ZnO, complex formed by sodium on the zinc site and aluminum on the zinc site, energetically preferred configuration in each charge state; r2SCAN meta-GGA (remark: not checked against measurements); V_rel (q = 0) 1.2 Å³; rate of change of formation energy with (001) in-plane biaxial tensile strain at charge 0 -34 meV/%; dE_f/dε for uniaxial stress ∥ [100] (ε > 0 in tension, q = 0, min. over orientations) -19 meV/%; strain derivative of the defect formation energy for uniaxial stress along [100] (tensile strain positive), charge state 0, maximum over defect orientations -2 meV/%
GaN, complex formed by the nitrogen vacancy and manganese on the gallium site, energetically preferred configuration in each charge state; HSE06 hybrid DFT (remark: not checked against measurements); V_rel (q = 0) -0.2 Å³; rate of change of formation energy with (001) in-plane biaxial tensile strain at charge 0 6 meV/%; strain derivative of the defect formation energy under uniaxial tension along [100], charge state 0 2 meV/%
quartz-type GeO2, beryllium interstitial, at the energy minimum of the migration path; HSE06 hybrid DFT (remark: not checked against measurements); relaxation volume of the defect with charge +2, electron chemical potential at the VBM -4.3 Å³; relaxation volume ΔV_rel of the +2 charge state, Fermi energy at the conduction band edge 13.6 Å³
C (Fd-3m), Sn on C's site next to a vacancy of C, in its lowest form at each charge; r2SCAN meta-GGA; V_rel (q = 0) 10.5 Å³; rate of change of formation energy with (001) in-plane biaxial tensile strain at charge 0 -529 meV/%; dE_f/dε for uniaxial stress ∥ [110] (ε > 0 in tension, q = 0, min. over orientations) -401 meV/%; strain derivative of the defect formation energy for uniaxial stress along [110] (tensile strain positive), charge state 0, maximum over defect orientations -121 meV/%
cubic BAs (F-43m), cobalt interstitial, at the energy minimum of the migration path; r2SCAN meta-GGA (remark: not checked against measurements); relaxation volume of the defect with charge +1, electron chemical potential at the VBM 10.6 Å³; relaxation volume ΔV_rel of the +1 charge state, Fermi energy at the conduction band edge 9.4 Å³
beta-Ga2O3, complex formed by zirconium on the gallium site and nitrogen on the oxygen site, energetically preferred configuration in each charge state; HSE06 hybrid DFT (remark: the pair may not be bound; not checked against measurements); relaxation volume of the defect with charge +2, electron chemical potential at the VBM 11.0 Å³; relaxation volume ΔV_rel of the +2 charge state, Fermi energy at the conduction band edge 25.8 Å³; formation energy shift per percent of tensile biaxial (001) strain, q = +2, at E_F = E_V -346 meV/%; slope of defect formation energy vs. tensile strain, uniaxial stress along [100], charge +2, Fermi level at the valence band edge -130 meV/%
MgO, tin interstitial, at the energy minimum of the migration path; HSE06 hybrid DFT (remark: not checked against measurements); relaxation volume of the defect with charge +4, electron chemical potential at the VBM 36.6 Å³; relaxation volume ΔV_rel of the +4 charge state, Fermi energy at the conduction band edge 77.9 Å³
cubic PdAl (P213), O at a vacancy of Pd near Pd on Al's site; r2SCAN meta-GGA (remark: another form has nearly the same energy); point-defect relaxation volume from a 216-site supercell calculation 2.0 Å³; d_min(defect–Al) 1.84 Å; Bader net charge of the oxygen atom forming the defect -1.76 e
bixbyite In2O3 (Ia-3), Ga on In's site next to interstitial O, in its lowest form at each charge; DD-r2SCAN (remark: not checked against measurements); relaxation volume of the defect with charge +2, electron chemical potential at the VBM 5.9 Å³; relaxation volume ΔV_rel of the +2 charge state, Fermi energy at the conduction band edge 17.3 Å³; minimum dE_f/dε over defect orientations for biaxial tensile strain in the (001) plane, q = +2, E_F at the VBM -142 meV/%; biaxial strain coefficient of the defect formation energy ((001) plane, tensile positive), highest value over all orientations, charge state +2, Fermi energy at the valence-band edge 71 meV/%; dE_f/dε for uniaxial stress ∥ [110] (ε > 0 in tension, q = +2, E_F = E_VBM, min. over orientations) -73 meV/%; max ∂E_form/∂ε for [110] uniaxial stress, tension positive, maximum taken over orientations, charge state q = +2, ε_F = VBM 45 meV/%
zinc-blende GaAs (F-43m), Si on As's site next to a vacancy of Ga, in its lowest form at each charge; DD-r2SCAN (remark: the pair may not be bound); relaxation volume of the defect with charge -3, electron chemical potential at the VBM -11.8 Å³; relaxation volume ΔV_rel of the -3 charge state, Fermi energy at the conduction band edge -66.6 Å³; formation energy shift per percent of tensile biaxial (001) strain, q = -3, at E_F = E_V 63 meV/%; dE_f/dε for uniaxial stress ∥ [110] (ε > 0 in tension, q = -3, E_F = E_VBM, min. over orientations) 11 meV/%; max ∂E_form/∂ε for [110] uniaxial stress, tension positive, maximum taken over orientations, charge state q = -3, ε_F = VBM 52 meV/%
rutile SnO2 (P42/mnm), Re on Sn's site, in its lowest form at each charge; HSE06 hybrid DFT (remark: not checked against measurements); relaxation volume of the defect with charge +2, electron chemical potential at the VBM -4.9 Å³; relaxation volume ΔV_rel of the +2 charge state, Fermi energy at the conduction band edge 12.7 Å³
hexagonal Ti2AlN (P63/mmc), interstitial fluorine (F_i) diffusion, at the energy maximum along the (001) in-plane migration path, 3 Al and 1 Ti around F; r2SCAN meta-GGA (remark: rough, from a coarse k-mesh); V_rel 6.5 Å³